DFT results

r²SCAN predicts that a Si dangling bond (backed by two Ge and one O) with added Cl near the interface of HfO2/SiO2 on Si0.75Ge0.25(001) strained to Si (interface 4: lower (001) face of Si0.75Ge0.25 abutting SiO2, 0.4 Å into Si0.75Ge0.25) (remark: one site in one model; shallow levels aren't counted; a lower structure may be missing) has a stable charge across the gap of Si0.75Ge0.25 of 0.00 e.
LAK on r2SCAN geometries predicts that an O atom (bonded to 2 Ga and 1 Zn at 1.85 to 2.13 Å) in low-density a-InGaZnO4 model with ρ = 5.53 g·cm⁻³ (non-defective cell, melt-quench realization 8) (remark: such values missed their lab check; a learned potential made the glass) has a quadrupole coupling C_Q of ¹⁷O of 3.91 MHz.
transition-state theory on optB88-vdW//r2SCAN+rVV10 gives the reaction MoCp2H2 → MoH(C5H5)2* + H* (MoCp2H2 = bis(cyclopentadienyl)dihydridomolybdenum) at a full inhibitor layer of bis(dimethylamino)dimethylsilane (bound by SiMe2(NMe2)2 → SiC4H12N* + C2H6N*; 1.3 per nm²) on bare W(110) slab (surface cell area 1.48 nm², p = 10 Pa) (remark: not checked against measurements; assumes that the H is carried off; from a constrained structure, not a true saddle; the inhibitors move aside, over an unknown barrier; the top may be a constrained point on the way into the layer; with estimated vibrations) a log10 of the net rate per site in s⁻¹, ignoring competing reactions (150 °C) of -19.5, a log10 of the net rate per site in s⁻¹, ignoring competing reactions (250 °C) of -15.9 and a log10 of the net rate per site in s⁻¹, ignoring competing reactions (350 °C) of -13.5.
HSE06-D3(BJ)//r2SCAN+rVV10 predicts that the reaction O-H* + PH2(tBu) → O-PH(tBu)* + H2 (PH2(tBu) = (tert-butyl)phosphine) on a-HfO2 (6.7 OH/nm²) (A = 1.19 nm² per cell) (remark: not checked against measurements; one patch of a glass that a learned potential made; other bonds change too) has a reaction energy (from the separated reactants to the separated products) of 0.24 eV.
r²SCAN gives borosilicate glass with four B for every 15 Si, containing one interstitial Al atom (for q = 0, averaged over cells with only the lowest-energy site of each counted) (remark: not checked against measurements; the glass is a bond-switching model) a solution energy (against bulk Al) of 2.04 eV and a solution energy (against a free Al atom) of -1.55 eV.
RPBE-D3//r2SCAN+rVV10 gives adsorbed HI on β-Si3N4(0001) with surface densities of 6.0 nm⁻² NH2 and 6.0 nm⁻² NH (0.67 intact molecules per nm²) (remark: not checked against measurements; at best metastable, as a reacted form is lower in r2SCAN+rVV10) an adsorption energy (negative if bound) of -0.28 eV.
LAK on r2SCAN geometries predicts that a Zn atom (bonded to 4 O; 3.66 Å from the defect) at interstitial H (charge +1; as a hydroxyl; nearest metals Zn at 2.5 Å, Zn at 2.6 Å, In at 2.6 Å, In at 2.6 Å and In at 2.8 Å) in a-InGaZnO (In:Ga:Zn = 5:1:6) (remark: such values missed their lab check; a learned potential made the glass; the sign means little, as η is near 1) has a quadrupole coupling C_Q of ⁶⁷Zn of -22.3 MHz.
r2SCAN-D4//ωB97X-D3(BJ) predicts that the gas-phase dissociative ionization e⁻ + Sn(allyl)Me3 → SnMe3⁺ + allyl + 2 e⁻ (remark: not checked against measurements) has a thermochemical threshold energy at 0 K of 8.41 eV.
ωB97M-V//r2SCAN+rVV10 gives neopentane adsorbed on α-cristobalite SiO2(101) with 4.9 single silanols per nm² (coverage 0.61 per nm², intact) (remark: the same calculation in r2SCAN+rVV10 missed its lab check) an adsorption energy (negative if bound) of -0.36 eV.
HSE06 gives an O vacancy (charge +1; the missing O was bonded to 4 In; nearest metals In at 2.2 Å, In at 2.3 Å, In at 2.3 Å, Ga at 3.3 Å and Ga at 3.6 Å) in non-crystalline In-Ga oxide of metal composition In:Ga = 1:2 (remark: not checked against measurements; a learned potential made the glass; it may ionize in a larger cell) an energy relative to the mean of the two neighbouring charge states (positive if this form is never stable) of 0.39 eV.
r²SCAN predicts that hydrogen in an interstitial position complexed with carbon at the arsenic position in GaAs (charge state 0, C_3v symmetry) has a bond length C-H (at the defect, 64-site cell, one k-point) of 1.110 Å and a net spin moment of 0 μB.
r2SCAN+rVV10 predicts that SiMe3(NH2) adsorbed on bare Cu(111) (1.14 intact molecules per nm²) has a net Bader charge on the adsorbate of 0.06 e and a work function change on adsorption of -1.26 eV.
LAK + Boltzmann transport with a constant mean free path predicts that In2Au4K (space group I4/mcm, no. 140) (r²SCAN geometry) (remark: the same calculation in r2SCAN missed its lab check; so anisotropic that a polycrystal's value can lie far from the mean) has an ordinary weak-field Hall coefficient at 295 K (negative if electron-like) (field along a) of -2.27 ×10⁻¹⁰ m³/C, an ordinary weak-field Hall coefficient at 295 K (negative if electron-like) (field along c) of 9.24 ×10⁻¹⁰ m³/C and an ordinary weak-field Hall coefficient at 295 K (negative if electron-like) (averaged over directions) of 1.57 ×10⁻¹⁰ m³/C.
r2SCAN+rVV10 predicts that the reaction Si-H* + Si2Cl6 → Si-Cl* + SiH(SiCl3)Cl2 (ligand's swap with surface hydrogen; SiCl3 = trichlorosilyl) on Si(100)-(2×1), with one H on each dimer atom (1.18 nm² cell) (remark: its k-points omit Γ, so the gap may be too wide) has a lowest unoccupied level of the slab (after the step, with any gaseous product gone, relative to vacuum) of -3.78 eV.
HSE06 predicts that a substitutional nitrogen impurity (N_O) in an amorphous oxide of In and Ga in the atomic ratio 1:1 (Fermi level at the conduction-band minimum, relative to ½N2 and ½O2) (remark: a learned potential made the glass; not checked against measurements, and a related check on crystals missed) has a standard deviation over sites of the formation energy (charge +1) of 0.59 eV and a standard deviation over sites of the formation energy (charge -1) of 0.34 eV.
r2SCAN+rVV10 gives a surface Ru atom (bonded to H and 9 Ru, and to C of the adsorbate; 0.2 Å above the adsorbate-free surface's top heavy atom) beside the adsorbed product of the step C5H5* → C5H4* + H* (earlier: Cp is adsorbed alone) on Ru(0001) (clean surface) (surface coverage 0.99 nm⁻²) (remark: the product may have lower forms) a bond length Ru-H of 1.82 Å, a shortest bond length Ru-Ru of 2.70 Å, a longest bond length Ru-Ru of 2.75 Å and a bond length Ru-C (to the adsorbate) of 2.11 Å.